Simulation summary

Q: What does HSE06+D3(BJ) give for the neutral Li interstitial (Li_i) in monoclinic Ge2VF8 (C2/m, no. 12) (33-atom cell)?
A: The computed electronic gap between occupied and empty levels is 2.115 eV, the total magnetic moment per cell is 4 μB and the largest local magnetic moment (spin contribution) is 1.580 μB.